compound	symmetry	case	method	remark	¹⁷⁷Hf isotropic hyperfine parameter a_iso [MHz]	¹⁷⁷Hf dipolar HFC A_dip (A∥ = A_iso + 2A_dip) [MHz]
hafnium(IV) oxide (HfO2)	Pca2_1, orthorhombic	Al-vacancy pair (Al_{Hf}–V_{O}), charge +2, spin 1/2, on the O site with 4 Hf at a mean 2.18 Å, about C1 symmetry, nucleus: Hf with 6 O at 2.00 to 2.20 Å, 3.24 Å from the atom with the most spin	DD-PBE0 on HSE06 geometries	the electron may be partly the host's own; the isotropic part lacks core polarization	-3.96	-0.20